Relaxed structures from a DFT study of one Nb atom on free-standing monolayer 1H-MoS2 with three empty S columns about one ring

They can include metastable forms and reference structures, such as a clean host or a free molecule. Learned potentials proposed many of the starting structures, and made any amorphous part.

A slab (Mo27NbS48, net moment 3 μB), relaxed in r2SCAN+rVV10:
76
Lattice="14.2758 8.2421 0 -14.2758 8.2421 0 0 0 17" pbc="T T F"
S 0.014 3.417 6.913
S -3.145 3.672 6.896
S 9.535 9.143 6.902
S -2.995 14.734 6.875
S 3.155 3.576 6.997
S 6.372 3.686 7.002
S -1.562 6.331 7.007
S 1.592 6.319 7.017
S -4.773 6.434 6.969
S 4.771 6.399 7.006
S 8.008 6.439 7.007
S -8.012 6.454 6.987
S -11.368 6.571 6.952
S 0.006 9.121 7.003
S 3.15 9.142 7
S -9.6 9.175 6.969
S -6.345 9.186 6.988
S -3.15 9.152 6.993
S 6.32 9.165 6.98
S -4.694 11.935 6.993
S 7.892 11.925 6.959
S -1.52 11.954 6.974
S 1.527 11.976 6.976
S 4.673 11.955 6.993
Mo -1.213 15.363 8.281
Mo 0.33 1.578 8.375
Mo -3.191 1.852 8.438
Mo -1.566 4.428 8.513
Mo 1.559 4.433 8.541
Mo -7.985 4.61 8.52
Mo -4.767 4.583 8.491
Mo -6.375 7.345 8.529
Mo -3.164 7.297 8.538
Mo 6.377 7.337 8.547
Mo -9.64 7.378 8.535
Mo 9.665 7.386 8.504
Mo -12.769 7.526 8.535
Mo -11.193 9.996 8.518
Mo -7.943 10.09 8.539
Mo -4.73 10.091 8.546
Mo -1.563 10.077 8.543
Mo 1.567 10.083 8.543
Mo 4.728 10.096 8.54
Mo 7.934 10.08 8.5
Mo -6.284 12.846 8.547
Mo -3.079 12.901 8.507
Mo 3.062 12.912 8.539
Mo -0.014 12.965 8.501
Mo 4.768 4.561 8.554
Mo 0.011 7.265 8.555
Mo 3.171 7.293 8.561
S -3.173 3.6 10.048
S -6.366 3.68 10.046
Nb 12.774 9.002 10
S -2.759 14.875 10.049
S -0.019 3.202 10.087
S 3.141 3.55 10.085
S -1.574 6.297 10.074
S 1.579 6.303 10.097
S -8.007 6.446 10.069
S -4.777 6.397 10.072
S 4.784 6.399 10.107
S 8.049 6.459 10.071
S -11.343 6.573 10.125
S -3.148 9.148 10.095
S 0.006 9.132 10.095
S -9.611 9.178 10.086
S -6.348 9.174 10.09
S 3.154 9.161 10.099
S 6.354 9.185 10.081
S 9.596 9.186 10.058
S -7.895 11.918 10.095
S -4.668 11.961 10.082
S -1.512 11.995 10.067
S 1.506 12 10.074
S 4.686 11.963 10.074

A slab (Mo27NbS48, net moment 3 μB), relaxed in r2SCAN+rVV10:
76
Lattice="14.2758 8.2421 0 -14.2758 8.2421 0 0 0 17" pbc="T T F"
S -0.024 3.404 6.914
S 3.135 3.661 6.896
S -9.546 9.132 6.903
S 2.986 14.722 6.873
S -3.164 3.564 6.997
S -1.602 6.307 7.018
S 1.552 6.32 7.007
S -8.018 6.428 7.006
S -4.781 6.388 7.006
S 4.763 6.423 6.968
S 8.002 6.443 6.987
S 11.358 6.56 6.954
S -3.16 9.131 7
S -0.016 9.109 7.002
S 3.14 9.141 6.992
S -6.331 9.153 6.981
S 6.335 9.174 6.988
S 9.589 9.164 6.97
S -7.902 11.913 6.959
S -4.682 11.944 6.993
S 1.51 11.942 6.972
S 4.685 11.924 6.991
S 7.893 11.917 7.002
S -1.537 11.965 6.976
Mo 1.203 15.35 8.279
Mo -0.336 1.566 8.38
Mo 3.181 1.842 8.438
Mo -1.569 4.421 8.542
Mo 1.556 4.418 8.514
Mo 4.757 4.572 8.491
Mo -6.388 7.326 8.547
Mo 3.154 7.286 8.538
Mo 6.364 7.333 8.529
Mo -9.676 7.375 8.504
Mo 9.629 7.366 8.536
Mo 12.756 7.519 8.537
Mo 11.182 9.985 8.52
Mo -7.945 10.068 8.501
Mo -4.738 10.084 8.54
Mo -1.577 10.072 8.543
Mo 1.553 10.065 8.542
Mo 4.72 10.08 8.545
Mo 7.932 10.078 8.539
Mo -6.301 12.84 8.521
Mo 6.274 12.835 8.547
Mo -3.072 12.901 8.539
Mo 3.069 12.889 8.505
Mo 0.004 12.953 8.5
Mo -4.778 4.549 8.554
Mo -3.181 7.281 8.562
Mo -0.021 7.253 8.555
S 3.163 3.59 10.048
S 6.356 3.669 10.046
Nb -12.78 8.982 10.001
S 2.75 14.86 10.048
S 0.009 3.194 10.088
S -3.152 3.538 10.086
S -1.59 6.291 10.097
S 1.564 6.286 10.074
S -8.059 6.447 10.071
S -4.794 6.388 10.107
S 4.767 6.386 10.072
S 7.996 6.434 10.069
S 11.332 6.562 10.127
S -3.164 9.149 10.099
S -0.016 9.12 10.095
S 3.137 9.136 10.094
S -9.608 9.175 10.059
S -6.364 9.174 10.081
S 6.338 9.163 10.089
S 9.6 9.167 10.087
S 4.657 11.949 10.081
S 7.885 11.907 10.094
S -4.696 11.952 10.075
S -1.515 11.989 10.074
S 1.502 11.983 10.066

A slab (Mo27NbS48, net moment 3 μB), relaxed in r2SCAN+rVV10:
76
Lattice="14.2758 8.2421 0 -14.2758 8.2421 0 0 0 17" pbc="T T F"
S -0.007 3.35 6.949
S -11.264 6.52 6.877
S 11.308 6.539 6.913
S -1.607 11.916 6.896
S 1.592 11.922 6.9
S -3.147 3.576 6.969
S 3.142 3.57 6.975
S 6.374 3.679 7.004
S -1.584 6.311 6.986
S 1.587 6.305 6.992
S -7.99 6.444 6.995
S -4.783 6.39 6.989
S 4.784 6.392 7
S 8.007 6.454 7.018
S -3.186 9.126 6.97
S 0.003 9.107 6.958
S 3.18 9.127 6.98
S -9.592 9.183 6.976
S -6.351 9.172 6.994
S 6.348 9.168 7.007
S 9.6 9.18 6.997
S 7.897 11.911 7.004
S -4.702 11.959 7.009
S 4.695 11.952 7.008
Mo -12.698 7.746 8.288
Mo 12.743 7.734 8.375
Mo -0.008 12.784 8.437
Mo -0.125 1.657 8.529
Mo -3.061 1.786 8.518
Mo -1.57 4.439 8.534
Mo 1.563 4.431 8.537
Mo -7.982 4.613 8.549
Mo -4.766 4.553 8.54
Mo 4.76 4.551 8.543
Mo -6.374 7.335 8.548
Mo -3.173 7.284 8.53
Mo 0 7.257 8.52
Mo 3.169 7.282 8.539
Mo -9.633 7.361 8.51
Mo 9.656 7.369 8.541
Mo -11.22 9.985 8.502
Mo -7.945 10.085 8.544
Mo -4.737 10.088 8.54
Mo -1.586 10.058 8.492
Mo 1.58 10.067 8.499
Mo 4.733 10.09 8.548
Mo -3.051 12.908 8.513
Mo 3.046 12.915 8.506
Mo 7.979 4.612 8.556
Mo 6.375 7.336 8.562
Mo 7.942 10.084 8.555
S -0.003 9.124 10.045
S -1.532 11.929 10.049
Nb 0.089 14.791 10
S -0.02 3.364 10.123
S 3.13 3.54 10.075
S -3.142 3.565 10.087
S -6.373 3.68 10.096
S 6.365 3.675 10.096
S -1.578 6.32 10.068
S 1.572 6.312 10.073
S -4.77 6.392 10.091
S 4.765 6.387 10.1
S -8.024 6.454 10.084
S 8.028 6.452 10.098
S -11.502 6.653 10.055
S -3.151 9.141 10.073
S 3.144 9.145 10.081
S -9.632 9.172 10.068
S -6.348 9.178 10.097
S 6.342 9.179 10.108
S 9.631 9.182 10.085
S -4.665 11.966 10.074
S 1.522 11.952 10.058
S 4.657 11.977 10.072
S -2.764 14.861 10.088

A slab (Mo27NbS48, net moment 3 μB), relaxed in r2SCAN+rVV10:
76
Lattice="14.2758 8.2421 0 -14.2758 8.2421 0 0 0 17" pbc="T T F"
S 0.014 3.463 6.882
S -3.155 3.665 6.901
S 9.519 9.137 6.898
S -2.961 14.761 6.908
S 2.901 14.803 6.939
S 3.155 3.588 6.978
S -6.388 3.691 6.958
S 6.372 3.684 7.004
S -1.577 6.333 7.009
S 1.586 6.341 6.998
S -4.783 6.435 6.979
S 4.768 6.4 6.996
S 8.007 6.436 7.01
S -8.023 6.464 6.99
S -0.011 9.125 7.003
S 3.142 9.147 6.99
S -9.613 9.18 6.973
S -6.35 9.191 6.998
S -3.163 9.156 7.005
S 6.311 9.164 6.971
S -4.686 11.949 7.016
S -1.528 11.964 6.994
S 1.523 11.97 6.968
S 4.673 11.957 6.986
Mo 0.362 1.613 8.303
Mo 11.068 10.091 8.439
Mo -1.202 15.399 8.361
Mo 3.042 1.776 8.503
Mo -1.569 4.424 8.507
Mo 1.555 4.46 8.515
Mo -7.992 4.615 8.519
Mo -4.77 4.581 8.499
Mo 4.761 4.564 8.546
Mo -6.386 7.347 8.537
Mo -3.172 7.297 8.547
Mo 6.369 7.339 8.541
Mo -9.659 7.382 8.533
Mo 9.657 7.39 8.512
Mo -7.956 10.091 8.543
Mo 1.56 10.081 8.54
Mo 4.721 10.096 8.53
Mo 7.918 10.084 8.493
Mo -3.069 12.919 8.538
Mo 0.012 12.941 8.514
Mo 3.057 12.907 8.531
Mo 1.386 15.569 8.517
Mo 0.003 7.266 8.55
Mo 3.165 7.297 8.55
Mo -4.737 10.096 8.561
Mo -1.572 10.078 8.553
Mo -6.292 12.848 8.556
Nb -1.437 0.901 9.999
S -6.377 3.68 10.045
S 0.003 3.195 10.062
S -3.167 3.592 10.058
S 3.127 3.558 10.07
S 6.365 3.676 10.096
S -1.576 6.29 10.072
S 1.577 6.31 10.086
S -8.026 6.45 10.07
S -4.786 6.396 10.08
S 4.775 6.4 10.098
S 8.034 6.463 10.074
S 11.497 6.661 10.084
S -3.157 9.146 10.107
S 0 9.127 10.096
S -9.643 9.183 10.076
S -6.363 9.177 10.098
S 3.15 9.159 10.091
S 6.341 9.187 10.074
S 9.567 9.194 10.051
S -4.675 11.969 10.097
S -1.509 11.993 10.082
S 1.515 11.984 10.084
S 4.681 11.961 10.067
S 2.898 14.793 10.118

A slab (Mo27NbS48, net moment 3 μB), relaxed in r2SCAN+rVV10:
76
Lattice="14.2758 8.2421 0 -14.2758 8.2421 0 0 0 17" pbc="T T F"
S -0.032 3.463 6.877
S 3.136 3.656 6.901
S 11.358 6.557 6.948
S -9.537 9.129 6.896
S 2.939 14.759 6.911
S -3.177 3.58 6.975
S 6.368 3.686 6.959
S -1.606 6.336 6.995
S 1.558 6.327 7.008
S -8.026 6.428 7.008
S -4.788 6.393 6.994
S 4.763 6.427 6.98
S 8.003 6.458 6.992
S -3.162 9.142 6.989
S -0.008 9.12 7.003
S -6.331 9.157 6.97
S 3.142 9.15 7.005
S 6.329 9.184 6.999
S 9.594 9.173 6.975
S 4.664 11.944 7.017
S 7.883 11.918 7.003
S -4.694 11.952 6.987
S -1.544 11.966 6.969
S 1.506 11.961 6.996
Mo -0.378 1.609 8.29
Mo -11.088 10.081 8.437
Mo 1.187 15.403 8.372
Mo -3.058 1.769 8.502
Mo 1.549 4.418 8.505
Mo -1.577 4.455 8.509
Mo -4.781 4.556 8.544
Mo 4.749 4.573 8.5
Mo 7.971 4.609 8.52
Mo -6.388 7.332 8.539
Mo -3.185 7.291 8.548
Mo -0.023 7.26 8.548
Mo 3.152 7.29 8.547
Mo 6.365 7.34 8.539
Mo -9.674 7.383 8.513
Mo 9.637 7.375 8.537
Mo -7.937 10.077 8.492
Mo -4.742 10.089 8.53
Mo -1.58 10.074 8.54
Mo 7.935 10.084 8.543
Mo -3.079 12.9 8.534
Mo -0.035 12.936 8.517
Mo 3.047 12.914 8.54
Mo -1.395 15.546 8.528
Mo 1.552 10.073 8.554
Mo 4.716 10.09 8.561
Mo 6.272 12.841 8.555
Nb 1.404 0.913 10.001
S 6.357 3.672 10.046
S -9.585 9.188 10.049
S -0.028 3.192 10.055
S -3.146 3.552 10.068
S 3.145 3.581 10.059
S -1.597 6.303 10.083
S 1.555 6.283 10.072
S -4.794 6.393 10.096
S 4.765 6.388 10.081
S 8.004 6.443 10.073
S -8.051 6.455 10.074
S -11.51 6.655 10.087
S -0.021 9.119 10.095
S 3.136 9.14 10.107
S -6.361 9.179 10.073
S -3.171 9.152 10.09
S 6.342 9.171 10.099
S 9.625 9.178 10.075
S 7.891 11.912 10.096
S -4.703 11.953 10.069
S -1.535 11.976 10.086
S 1.489 11.987 10.084
S 4.655 11.963 10.097
S -2.923 14.781 10.123
